formula & space group & functional & result \\
\hline
Be2 Mg1 P2 & No. 164 & HSE06 & calculated minimum direct band gap 3.50 eV \\
Ta3AlC2 MAX phase & - & r2SCAN & root mean square Fermi velocity 4.82 10⁵ m/s; a-axis plasma frequency 1.83 eV; ωp,b 1.83 eV; unscreened plasma frequency along c 1.57 eV \\
Au3 In4 Rb1 & No. 123 & r2SCAN & enthalpy of formation -0.32 eV per atom \\
Ba2 Na1 O1 & No. 67 & r2SCAN+rVV10 & atomic volume 44.4 Å3/atom \\